Within hybrid DFT (HSE06), the (110) surface of Mg2RuH6 (Fm-3m) (ending in half a plane of H over Mg2RuH2, from the bulk band edges) is found to have an EA of 2.6 eV. Within hybrid DFT (HSE06), a (010)-oriented BaSr3Zr4O12 surface (Pm) (outermost layer Sr2O2, subsurface 2 O, from the bulk band edges) is found to have an EA of -0.1 eV. The (100) surface of SnGeF6 (Fm-3m) (ending in F over SnGeF4, from the bulk band edges) was studied in DFT (r2SCAN), where its EA equals 4.0 eV. a (01-11)-oriented CsK2Sc(PO4)2 surface (P-3m1) (outermost layer a half layer of CsO2, subsurface K, from the bulk band edges) was studied in hybrid DFT (HSE06), where its EA equals 0.3 eV.